DFT results

GeLu2O5 (Pnma, no. 62) by r²SCAN -> √⟨u_a²⟩ of Lu at 298 K 0.064 Å, Lu rms displacement from equilibrium along b, ⟨u_b²⟩^(1/2), at 298 K 0.058 Å, 298 K rms displacement ⟨u_c²⟩^(1/2) of lutetium atoms 0.062 Å, √⟨u_a²⟩ of Ge at 298 K 0.056 Å, Ge rms displacement from equilibrium along b, ⟨u_b²⟩^(1/2), at 298 K 0.058 Å, 298 K rms displacement ⟨u_c²⟩^(1/2) of germanium atoms 0.054 Å
Ca2O8Sn2Ti (C2/m, no. 12) by r²SCAN -> √⟨u_a²⟩ of Ca at 298 K 0.075 Å, Ca rms displacement from equilibrium along b, ⟨u_b²⟩^(1/2), at 298 K 0.077 Å, 298 K rms displacement ⟨u_c²⟩^(1/2) of calcium atoms 0.089 Å, √⟨u_a²⟩ of Ti at 298 K 0.081 Å, Ti rms displacement from equilibrium along b, ⟨u_b²⟩^(1/2), at 298 K 0.078 Å, 298 K rms displacement ⟨u_c²⟩^(1/2) of titanium atoms 0.067 Å
CaAlB3O7 (Cmme) by r²SCAN -> √⟨u_a²⟩ of B at 298 K 0.062 Å, B rms displacement from equilibrium along b, ⟨u_b²⟩^(1/2), at 298 K 0.057 Å, 298 K rms displacement ⟨u_c²⟩^(1/2) of boron atoms 0.056 Å, √⟨u_a²⟩ of O at 298 K 0.070 Å, O rms displacement from equilibrium along b, ⟨u_b²⟩^(1/2), at 298 K 0.059 Å, 298 K rms displacement ⟨u_c²⟩^(1/2) of oxygen atoms 0.057 Å
Gd2Ti4O11 (C2/c) by r²SCAN -> √⟨u_a²⟩ of Gd at 298 K 0.076 Å, Gd rms displacement from equilibrium along b, ⟨u_b²⟩^(1/2), at 298 K 0.071 Å, 298 K rms displacement ⟨u_c²⟩^(1/2) of gadolinium atoms 0.068 Å, √⟨u_a²⟩ of Ti at 298 K 0.070 Å, Ti rms displacement from equilibrium along b, ⟨u_b²⟩^(1/2), at 298 K 0.064 Å, 298 K rms displacement ⟨u_c²⟩^(1/2) of titanium atoms 0.069 Å
HgK2Rb2Sb2 (R-3m, no. 166) by r2SCAN+rVV10 -> 298 K rms displacement ⟨u_c²⟩^(1/2) of antimony atoms 0.148 Å, root-mean-square displacement of antimony perpendicular to the c axis at 298 K 0.176 Å
GeO3Sr (C2/c, no. 15) by r²SCAN -> √⟨u_a²⟩ of Sr at 298 K 0.113 Å, Sr rms displacement from equilibrium along b, ⟨u_b²⟩^(1/2), at 298 K 0.096 Å, 298 K rms displacement ⟨u_c²⟩^(1/2) of strontium atoms 0.108 Å, √⟨u_a²⟩ of Ge at 298 K 0.074 Å, Ge rms displacement from equilibrium along b, ⟨u_b²⟩^(1/2), at 298 K 0.094 Å, 298 K rms displacement ⟨u_c²⟩^(1/2) of germanium atoms 0.077 Å
Ba3Sc2O6 (I4/mmm) by r²SCAN -> 298 K rms displacement ⟨u_c²⟩^(1/2) of barium atoms 0.080 Å, root-mean-square displacement of barium perpendicular to the c axis at 298 K 0.084 Å, 298 K rms displacement ⟨u_c²⟩^(1/2) of scandium atoms 0.072 Å, root-mean-square displacement of scandium perpendicular to the c axis at 298 K 0.068 Å, 298 K rms displacement ⟨u_c²⟩^(1/2) of oxygen atoms 0.106 Å, root-mean-square displacement of oxygen perpendicular to the c axis at 298 K 0.097 Å
AsCdHSr (P63mc, no. 186) by r²SCAN -> 298 K rms displacement ⟨u_c²⟩^(1/2) of hydrogen atoms 0.143 Å, root-mean-square displacement of hydrogen perpendicular to the c axis at 298 K 0.179 Å